First-principles data

Crystal & Space group & System & Theory & Remark & Result \\
\hline
amorphous InGaZnO$_{4}$ with an areal OH density of 6.9 groups/nm² & - & reaction O-GaMe2* + H2O → O-GaMe(OH)* + CH4 (co-reactant's ligand exchange; following O-H* + GaMe3 → O-GaMe2* + CH4; the grafted Ga is bonded to two O of the surface), 1.16 nm² simulation cell & transition-state theory on RPBE//r²SCAN+rVV10 & r2SCAN+rVV10 missed its lab check on barriers; a lower path may exist; one patch of a glass that a learned potential made; other bonds change too; the barrier may be largely the molecule's release from another site & log10 r (r in s⁻¹ per free site), from the gas phase at 1 Torr and 100 °C -13.2; log10 r (r in s⁻¹ per free site), from the gas phase at 1 Torr and 200 °C -10.1; log10 r (r in s⁻¹ per free site), from the gas phase at 1 Torr and 300 °C -8.0; log10 r (r in s⁻¹ per free site), from the gas phase at 1 Torr and 400 °C -6.6 \\
SiH(NMe2)3 adsorbed on α-cristobalite SiO2(101) with 2.4 OSiMe3 and 2.4 OH per nm² & - & molecular adsorption, coverage 0.61 nm⁻² & ωB97M-V//r²SCAN+rVV10 & not checked against measurements; distant slab atoms move, so it may depend on the cell's size; one of several forms of this termination & adsorption energy E$_{ads}$ (negative = exothermic) -0.86 eV \\
cubic Al-Zr compound Al$_{3}$Zr & Pm-3m, No. 221 & native Zr interstitial & r2SCAN meta-GGA & not checked against measurements & effective formation energy at 300 °C and exact stoichiometry 3.47 eV \\
wurtzite Al$_{0.83}$Sc$_{0.17}$N alloyed with Y at 16.7% of the cation sites & - & fully relaxed, one Al$_{32}$Sc$_{8}$Y$_{8}$N$_{48}$ SQS, lowest unconstrained polarization switching pathway found for 48 f.u. & r2SCAN meta-GGA & not checked against measurements & energy barrier for polarization reversal 42.3 meV per formula unit \\
gas-phase dissociation nPrCOOH⁺ (rearranged) → CH3CH2CHC(O)OH⁺ (rearranged) + H & - & parent molecule: butyric acid & ωB97M-V//ωB97X-D3(BJ) & not checked against measurements & dissociation energy at 0 K 1.25 eV \\
gaseous C6H6 & - & 10 Pa in 100 Pa of N2 & unimolecular rate theory on ωB97M(2)//PBE0-D3(BJ) & the same calculation in ωB97M-V missed its lab check on main-group rates; faster routes may be missing & log10 of an upper bound on the total one-step unimolecular decomposition rate in s⁻¹ at 100 °C -48.8; log10 of an upper bound on the total one-step unimolecular decomposition rate in s⁻¹ at 200 °C -34.7; log10 of an upper bound on the total one-step unimolecular decomposition rate in s⁻¹ at 300 °C -25.6; log10 of an upper bound on the total one-step unimolecular decomposition rate in s⁻¹ at 400 °C -19.1 \\
gas-phase dissociation GeMeF2 → GeF2 + CH3 & - & - & r²SCAN-D4//ωB97X-D3(BJ) & not checked against measurements & BDE(0 K) 1.02 eV \\
interstitial H in amorphous In-Zn oxide (In:Zn = 1:2) & - & Fermi level at the conduction band minimum, against ½H2 & HSE06 (relaxed in HSE06) & a learned potential made the glass; not checked against measurements & σ(E$_{f}$) over sites, q = +1 0.22 eV \\
2×1-reconstructed clean Si(001) surface at −3.0% biaxial in-plane strain & - & reaction Ge (adatom) + Si (top layer) → Ge (top layer) + Si (adatom) (an adatom's exchange into the top layer), 2.22 nm² simulation cell & transition-state theory on rev-vdW-DF2//r²SCAN+rVV10 & not checked against measurements; a spin crossing wasn't calculated; a structure isn't fully relaxed; its electronic state is in doubt & log10 of the rate constant in s⁻¹ at 400 °C 4.1; log10 of the rate constant in s⁻¹ at 600 °C 6.2; log10 of the rate constant in s⁻¹ at 800 °C 7.5; log10 of the rate constant in s⁻¹ at 1000 °C 8.4 \\
MoO$_{2}$Cl$_{2}$* → MoOCl$_{2}$* + O* on the Si-terminated Mo$_{3}$Si(110) surface & - & - & rev-vdW-DF2 & it probably has a faster way to split & breaking Mo-O bond distance at the TS 2.71 Å; modulus of the imaginary harmonic frequency of the transition structure on a rigid slab 199 cm⁻¹; Q$_{ads}$^TS (Bader, net) -2.72 e; E$_{ZPE}$(TS) − E$_{ZPE}$(IS) -0.03 eV \\
tetragonal (P42/nmc) Hf0.25Zr0.75O2 with uncompensated vacancies on 4.69% of the O sites & - & stress-free, one quasi-random Zr24Hf8O61 cell & r²SCAN+rVV10 & - & ⟨Z*⟩ of Hf 5.50 e; ⟨Z*⟩ of Zr 5.19 e; ⟨Z*⟩ of O -2.76 e \\
bare (0001)-oriented ruthenium surface & - & surface Ru atom (bonded to 9 Ru, and to Cl of the adsorbate; level with the adsorbate-free surface's top heavy atom; one of 5 alike) beside the adsorbed product of the step TaCl5 → TaCl4* + Cl*, adsorbed at a surface density of 0.99 × 10¹⁴ per cm² & r²SCAN on r²SCAN+rVV10 geometries & the product may have lower forms & ground-state q$_{Bader}$(Ru) 0.09 e; Ru Bader charge (core-hole state, incl. hole charge) -0.20 e; range of initial-state Ru 3d5/2 core-level shifts among like atoms (max − min) 0.06 eV \\
Si2N2O & Cmc21 & vacancy of O next to a vacancy of Si, charge -1, spin 1/2, about C1 symmetry, nucleus: Si with 1 O at 1.63 Å and 3 N at 1.69 to 1.76 Å, 1.69 Å from the atom with the most spin & DD-PBE0 on HSE06 geometries & - & atomic spin population (Voronoi partitioning) 0.007 electrons \\
CHCCHCHC* → CCHCHC* + CH* on Ni(111) & - & - & harmonic transition-state theory on r²SCAN+rVV10//rev-vdW-DF2 & the same calculation in rev-vdW-DF2 missed its lab check on barriers & log10(k$_{f}$/s⁻¹) at 200 °C 1.9; log10(k$_{f}$/s⁻¹) at 300 °C 3.8; log10(k$_{f}$/s⁻¹) at 400 °C 5.1; log10 of the reverse rate constant in s⁻¹ at 300 °C, per site at unit coverages 7.3 \\
individual Cu adatom on Rh(111) in the presence of 0.25 ML of coadsorbed Cl & - & - & r²SCAN+rVV10 & not checked against measurements; the adatom is metastable, as it's lower once it enters or rearranges the surface; it may sink or react before it hops; the slab's magnetism may be an artefact; the added element's arrangement is assumed & ΔE$_{hop}$, easy direction 0.425 eV \\
atomic O adsorbed on Cu(100), with half a layer of Cl in fourfold hollows (c(2×2)) & - & adsorbate surface density 0.99 × 10¹⁸ m⁻² & r²SCAN+rVV10 & - & Bader charge on the adsorbate (net, positive for electron loss) -1.12 e; ΔΦ$_{ads}$ 0.29 eV; absolute value of the Hirshfeld magnetic moment on the adsorbate 0.00 μ_B \\